Calculated properties

Formula & Space group & Method & Remark & Result \\
\hline
In$_4$NiIr & P4/mmm & r2SCAN & - & ρ$_{calc}$ 9.579 g/cc; mean nearest-neighbour (NN) spacing 2.698 Å; lattice parameter along the a axis 4.438 Å; lattice parameter c 6.249 Å; In-site bond length averaged over the 10 nearest neighbours 2.966 Å \\
MgHgSe2 & R-3m & r2SCAN+D3(BJ) & without LO-TO splitting & maximum zone-center phonon frequency (no LO-TO splitting) 255 cm^-1 \\
MgNi2Cu3 & P6/mmm & r2SCAN & - & heat of formation 0.01 eV atom⁻¹ \\
CaSrBr$_4$ & Cmmm & PBEsol & - & heat of formation -2.21 eV atom⁻¹ \\